wurtzite gallium mononitride in P6_3mc, Sn(Ga)–F(i) complex, charge +1, spin 1/2, about C1 symmetry, nucleus: Ga with 4 N at 1.94 to 1.95 Å, 1.95 Å from the atom with the most spin / HSE06 hybrid DFT (remark: the isotropic part lacks core polarization) / isotropic ⁶⁹Ga hyperfine coupling a -76.5 MHz / axial ⁶⁹Ga hyperfine coupling b (A∥ = a + 2b) -1.97 MHz